At the r2SCAN meta-GGA level, Ta19O20 (space group I41/amd) shows an elongation of the Wulff shape of 1, a flatness of the equilibrium crystal shape of 2.7, a dominant facet family's share of the equilibrium crystal shape (ECS) area of 57 %, a weighted surface energy of the Wulff shape of 1.14 J m⁻², a formation energy of a 5-nanometer particle of -2.073 eV atom⁻¹ and a sphericity Ψ of the equilibrium particle shape of 0.73.